the gas-phase protolysis TaCl4F + HF → TaCl3F2 + HCl by transition-state theory with Eckart tunneling on PBE0-D3(BJ)//ωB97X-D3(BJ) (remark: the same calculation in ωB97M-V missed its lab check on rates; overstated, as the saddle lies below the reactants) → log10 of the rate constant in cm³ molecule⁻¹ s⁻¹ (100 °C, high-pressure limit) -12.5, log10 of the rate constant in cm³ molecule⁻¹ s⁻¹ (200 °C, high-pressure limit) -12.6, log10 of the rate constant in cm³ molecule⁻¹ s⁻¹ (300 °C, high-pressure limit) -12.6, log10 of the rate constant in cm³ molecule⁻¹ s⁻¹ (400 °C, high-pressure limit) -12.5
hydroxylated wurtzite ZnO (0001) bearing 5.6 bridging OH/nm², reaction O-H* + O-ZnCl* → (O)2Zn* + HCl (later ligand exchange; following O-H* + ZnCl2 → O-ZnCl* + HCl; the grafted Zn is bonded to one O and one OH of the surface), cell area 1.08 nm² by transition-state theory on rev-vdW-DF2//r2SCAN+rVV10 (remark: r2SCAN+rVV10 missed its lab check on barriers; the polar slab has an unscreened field; the products lie above the transition state; the saddle may be that of another motion) → log10 of the rate constant of crossing the barrier in s⁻¹ (100 °C) -16.7, log10 of the rate constant of crossing the barrier in s⁻¹ (200 °C) -10.2, log10 of the rate constant of crossing the barrier in s⁻¹ (300 °C) -6.0, log10 of the rate constant of crossing the barrier in s⁻¹ (400 °C) -3.0
otherwise H-saturated Ge(001)-2×1 with one Si surface layer, gain peak (mostly the antisymmetric stretch of H bonded to two Si) in the infrared difference spectrum (after less before, reacting groups only, field normal to the surface, 20 cm-1 line width) of the step Cl* + H* → HCl(g) (with both atoms from the first of two neighbouring top atoms that aren't dimerised (SiH-Cl and SiH-H); each site atom also has an outer H), 2.6 nm² surface cell by r2SCAN+rVV10 (remark: not checked against measurements; the product may have lower forms) → infrared intensity gained (per cell, as that of one line of the same height) 2.2 km/mol
amorphous oxide of In and Zn in the atomic ratio 5:1, In atom (bonded to 6 O at 2.12 to 2.29 Å), quenched structure 4, no defects by HSE06 on r2SCAN geometries (remark: such values missed their lab check, which had only other elements; a learned potential made the glass) → quadrupole coupling C_Q of ¹¹⁵In 177 MHz